First-principles data

| Crystal | Space group | observed | Functional | Computed band gap [eV] |
|---|---|---|---|---|
| Mg2GeO4 | I-42d | Mg2GeO4 (spinel, Fd-3m): optical gap 5.1 eV (film, spectroscopic ellipsometry) | PBE0+D3(BJ)-ATM | 5.87 |